First-principles data

r²SCAN predicts that the 6H-SiC(0001)/ZrC interface has an interface energy of 1.88 J/m².

r²SCAN predicts that the In2AsP(001)/Au3In interface has an interface energy of 0.38 J/m².

r²SCAN gives the ZnO(0001)/NbGa3 interface an interface energy of -0.80 J/m².

r²SCAN gives the c-BN(001)/TiAl interface an interface energy of 2.06 J/m².